{"compound": "Fm3̄m AcH₂(110) grown on F4̄3m InP(110)", "method": "r²SCAN+rVV10", "remark": "this method failed a lab check: work of separation", "work of separation [J/m²]": 1.92}
{"compound": "monolayer MoSi2N4 on Ti(0001)", "method": "r²SCAN+rVV10 with HSE06 band edges", "remark": "this method failed a lab check: a barrier's change between two contacts, against spectra", "electron barrier [eV]": 0.196, "hole barrier [eV]": 2.18}
{"compound": "I4̄2m Cu₂CdGeTe₄(001) covered by Fm3̄m Ac(100)", "method": "r²SCAN+rVV10 with HSE06 band edges", "remark": "this method failed a lab check: a barrier's change between two metals on one substrate", "electron barrier [eV]": 0.326, "hole barrier [eV]": 0.199}
{"compound": "P63/mmc Hf(0001) on R3m KNO3(11-20)", "method": "r²SCAN+rVV10 with HSE06 band edges", "remark": "this method failed a lab check: a barrier's change between two metals on one substrate", "electron barrier [eV]": 0.562, "hole barrier [eV]": 4.49}
{"compound": "R3̄m RbNdSe₂(101̄4) grown on F4̄3m AlP(110)", "method": "r²SCAN+rVV10", "work of separation [J/m²]": 0.439, "shortest distance across [Å]": 2.49, "interface dipole [eV]": -1.11}
{"compound": "Fm3̄m HfN(100) grown on I4̄2m Cu₂ZnGeS₄(001)", "method": "r²SCAN+rVV10", "shortest distance across [Å]": 1.99, "interface dipole [eV]": -2.59}
{"compound": "F-43m AlSb(110) on P42/ncm AuI(001), fit 2", "method": "r²SCAN+rVV10 with HSE06 band edges", "valence offset (film less substrate) [eV]": 0.228, "conduction offset (film less substrate) [eV]": -0.319}
{"compound": "R3̄m AgInO₂(011̄2)/P4₁2₁2 TeO₂(101)", "method": "r²SCAN+rVV10 with HSE06 band edges", "valence offset (film less substrate) [eV]": 1.29, "conduction offset (film less substrate) [eV]": -1.22}
{"compound": "Fd3̄m Ge(110) grown on P6₃/mmc LiO(101̄0)", "method": "r²SCAN+rVV10", "work of separation [J/m²]": 0.272, "shortest distance across [Å]": 2.00, "interface dipole [eV]": 1.77}
{"compound": "1L-HfS₂ on a ZrSiS electrode", "method": "r²SCAN+rVV10", "unrelaxed work of separation [J/m²]": 0.260, "spacing [Å]": 3.29, "work function of the contact [eV]": 4.82, "change of vacuum level on adding the sheet [eV]": 0.336}
{"compound": "P21/m MoTe2(001) on P63/mmc Nb2AlC(0001), fit 2", "method": "r²SCAN+rVV10", "work of separation [J/m²]": 2.12, "shortest distance across [Å]": 2.74, "contact potential [eV]": -0.0238}
{"compound": "Fm3̄m CeO₂(110) grown on F4̄3m AlP(110)", "method": "r²SCAN+rVV10", "work of separation [J/m²]": 2.03, "shortest distance across [Å]": 1.78, "interface dipole [eV]": -2.55}
{"compound": "gallium orthoarsenate", "space_group": "P6₂22", "method": "G0W0 with spin-orbit coupling", "theoretical band gap [eV]": 6.77}
{"compound": "In₀.₂₅Al₀.₃₁₂₅Ga₀.₄₃₇₅N/GaN heterostructure on a (101̄0) GaN substrate", "method": "HSE06 with spin–orbit coupling", "remark": "this method failed a lab check: barrier for holes", "hole barrier from the first layer into the second [eV]": -0.0748}
{"compound": "R-3m BaNiF6(11-20) on P63/mmc MoSe2(0001)", "method": "r²SCAN+rVV10 with HSE06 band edges", "valence offset (film less substrate) [eV]": -3.40, "conduction offset (film less substrate) [eV]": -0.823}
{"compound": "Fm-3m Al(111) on Imm2 Cu2SnTe3(101)", "method": "r²SCAN+rVV10", "work of separation [J/m²]": 1.12, "shortest distance across [Å]": 2.54, "contact potential [eV]": -0.318}
{"compound": "P2₁/m HfSe₃(101)/Cmc2₁ Cs₂Se₃(010)", "method": "r²SCAN+rVV10 with HSE06 band edges", "valence offset (film less substrate) [eV]": -0.162, "conduction offset (film less substrate) [eV]": -0.974}
{"compound": "Fm3̄m Rh(111) grown on P2₁/m TiS₃(001)", "method": "r²SCAN+rVV10", "remark": "this method failed a lab check: work of separation", "work of separation [J/m²]": 1.64}
{"compound": "V", "space_group": "Im-3m", "system": "(110) surface", "method": "r2SCAN", "work function [eV]": 4.87, "experiment": "V (bcc, Im-3m): work function = 4.3 eV (photoelectric emission)"}
{"compound": "I4/mmm MoSi2(110) on Cc Ga2Se3(010)", "method": "r²SCAN+rVV10 with HSE06 band edges", "remark": "this method failed a lab check: a barrier's change between two metals on one substrate", "electron barrier [eV]": 0.958, "hole barrier [eV]": 1.10}
{"compound": "Ti2Si", "space_group": "I4/mcm", "method": "r2SCAN", "magnetic moment [μB per atom]": 0.00}
{"compound": "1L-MoSi₂N₄ on a Tl(101̄0) electrode", "method": "r²SCAN+rVV10 with HSE06 band edges", "remark": "this method failed a lab check: a barrier's change between two contacts, against spectra", "electron barrier [eV]": 0.0842, "hole barrier [eV]": 2.29}
{"compound": "Au(111) coating on MgCO₃(101̄4) (calcite structure)", "method": "r²SCAN+rVV10", "spacing [Å]": 2.67}
{"compound": "Zr₂MoIn", "space_group": "P4/mmm", "method": "the RPA on formation and cohesion (on r²SCAN's orbitals)", "cohesive energy by the RPA [eV per atom]": 5.42}